Calculated properties

## GeSnO4 (P-421m, No. 113)
RPBE results
harmonic mean of the directional hole effective masses: 1.495 m_0